We ran DFT-LDA on a parallel bilayer of CdI2 midway between AbC AbC and AbC BcA stacking (sites lettered from the bottom, anions in capitals) (remark: not checked against measurements) and found that its energy relative to AbC AbC stacking is 19.65 meV per unit cell and its interlayer spacing between the facing atomic planes is 3.444 Å.

When a parallel bilayer of CdI2-type ZnBr2 with its upper layer shifted 1/6 of the cell's long diagonal from AbC CaB stacking (sites lettered from the bottom, anions in capitals, AbC AbC is at 1/3) is calculated with r²SCAN+rVV10 (remark: not checked against measurements), the energy relative to AbC AbC stacking is 32.85 meV per unit cell and the interlayer spacing between the facing atomic planes is 3.615 Å.

We ran r²SCAN+rVV10 on a parallel bilayer of CdI2-type CaCl2 with its upper layer shifted 5/12 of the cell's long diagonal from AbC CaB stacking (sites lettered from the bottom, anions in capitals, AbC AbC is at 1/3) (remark: not checked against measurements) and found that its energy relative to AbC AbC stacking is 7.21 meV per unit cell and its interlayer spacing between the facing atomic planes is 3.049 Å.

When a ZrSSe (S-Zr-Se from the bottom) on PtSe2 bilayer with the top layer displaced halfway from the AbC AbC toward the AbC BcA stacking (sites lettered from the bottom, anions in capitals, strained to a common lattice) is calculated with r²SCAN+rVV10 (remark: not checked against measurements), the energy relative to AbC AbC stacking is 25.32 meV per unit cell, the interlayer spacing between the facing atomic planes is 3.172 Å and the electrostatic potential step (vacuum above minus below) is -86.3 mV.

We ran r²SCAN+rVV10 on a bilayer of PtSSe (S-Pt-Se from the bottom) on ZrS2 in AbC CaB stacking (sites lettered from the bottom, anions in capitals, strained to a common lattice) (remark: not checked against measurements) and found that its energy relative to AbC AbC stacking is 93.34 meV per unit cell, its interlayer spacing between the facing atomic planes is 3.602 Å and its electrostatic potential step (vacuum above minus below) is 819.5 mV.

When a parallel bilayer of CaI2 in AbC CaB stacking (sites lettered from the bottom, anions in capitals) is calculated with rev-vdW-DF2 (remark: not checked against measurements; sensitive to the choice of valence shells), the energy relative to AbC AbC stacking is 74.72 meV per unit cell and the interlayer spacing between the facing atomic planes is 4.163 Å.

We ran rev-vdW-DF2 on a HfS2-supported PtSSe layer (Se-Pt-S bottom to top) in AbC BcA registry (sites lettered from the bottom, anions in capitals, strained to a common lattice) (remark: not checked against measurements; sensitive to the choice of valence shells) and found that its energy relative to AbC AbC stacking is 17.62 meV per unit cell and its interlayer spacing between the facing atomic planes is 3.098 Å.

We ran DFT-LDA on a parallel bilayer of CdI2-type ZnI2 midway between AbC AbC and AbC BcA stacking (sites lettered from the bottom, anions in capitals) (remark: not checked against measurements) and found that its energy relative to AbC AbC stacking is 18.39 meV per unit cell and its interlayer spacing between the facing atomic planes is 3.525 Å.